Calculations on the (10-10) surface of Zr9CoPd9Pb8Bi [P31m] with r2SCAN yield a surface energy σ of 1.42 J m-2.

Calculations on Ba₂Ge₂Bi [No. 12] with r2SCAN yield a ρ of 6.22 g cm⁻³, a decomposition energy (negative if stable) of 56 meV atom⁻¹, a cohesive energy of 3.58 eV atom⁻¹ and a density of states at the Fermi level of 0.14 per eV per atom.